Simulation summary

α-gallium nitride, substitutional Cu impurity at the Ga site, charge 0, spin 1, about Cs symmetry, nucleus: Ga with 4 N at 1.94 to 1.95 Å, 3.23 Å from the atom with the most spin, mean of 2 alike | r2SCAN on HSE06 geometries (remark: the isotropic part lacks core polarization; in a test radical the isotropic part was over 25% off the all-electron value) | Fermi contact term for ⁶⁹Ga -27.2 MHz | dipolar hyperfine coupling T(⁶⁹Ga) (A∥ = A_iso + 2T) -0.63 MHz
IGZO [P2/m, No. 10], substitutional Rh impurity at the Ga site, Ga and Zn ordered in rows, charge +1, spin 1/2, about Cs symmetry, nucleus: Ga with 5 O at 1.85 to 2.19 Å, 3.4 Å from the atom with the most spin, mean of 2 alike | r2SCAN on HSE06 geometries (remark: the isotropic part lacks core polarization; in a test radical the isotropic part was over 25% off the all-electron value) | Fermi contact term for ⁶⁹Ga 79.1 MHz | dipolar hyperfine coupling T(⁶⁹Ga) (A∥ = A_iso + 2T) 6.20 MHz
monoclinic gallium oxide, substitutional Al impurity at the Ga site next to an O self-interstitial, charge -1, spin 1/2, on the Ga site with 6 O at a mean 2.00 Å, about C1 symmetry, nucleus: Ga with 5 O at 1.86 to 1.99 Å, 1.99 Å from the atom with the most spin | HSE06 hybrid DFT (remark: this charge is never the stable one; the isotropic part lacks core polarization) | Fermi contact term for ⁶⁹Ga -81.5 MHz | dipolar hyperfine coupling T(⁶⁹Ga) (A∥ = A_iso + 2T) -1.37 MHz